Calculations on CdHgTe2 [R3m] (+1.5% uniaxial strain along [0001]) with PET-OMat-S (machine-learned potential) yield a strain energy of 1.203 meV per atom and a σ (uniaxial, tension positive) of 0.729 GPa.
With DFT (PBEsol), we obtain for InGaN2 [P-4m2, No. 115] ([001] axis strained uniaxially by +1.5%) a strain energy of 1.109 meV per atom and a σ (uniaxial, tension positive) of 1.901 GPa.
With PET-MAD-S 1.6 (machine-learned potential), we obtain for Sr2In2AlPb [P3m1, No. 156] ([1-100] axis strained uniaxially by +3.6%) a strain energy of 2.981 meV per atom and a σ (uniaxial, tension positive) of 0.265 GPa.
Calculations on an isolated sheet of Zr2Se3S3 (in-plane strain: +1%, biaxial) with DFT-LDA yield a strain energy of 1.626 meV per atom and a mean in-plane stress (σxx + σyy)/2 (negative in compression) of 1.164 N/m.
Calculations on magnesium orthogermanate [P-3m1, No. 164] ((0001) biaxial strain, ε = +1%) with MACE-MPA-0 (machine-learned potential) yield a strain energy of 1.448 meV per atom and a mean in-plane normal stress in the tension-positive convention of 2.002 GPa.
Calculations on t-zirconium dioxide (under biaxial strain of +3% in the (110) plane, other dimensions fixed) with rigid-ion Morse (force field) (remark: doubtful) yield a strain energy of 44.92 meV per atom and a mean in-plane normal stress in the tension-positive convention of 20.27 GPa.
Calculations on Sn2GeTe3 [P-3m1, No. 164] (under +1.8% shear between [1-100] and [11-20]) with DFT (PBE) yield a strain energy of 1.042 meV per atom and a shearing stress of 0.601 GPa.
With PET-OMat-S+D3(BJ) (machine-learned potential), we obtain for Mg6ZnS7 [R-3m] (-1.5% biaxial strain in the (0001) plane) a strain energy of 4.256 meV per atom and a mean in-plane normal stress in the tension-positive convention of -2.737 GPa.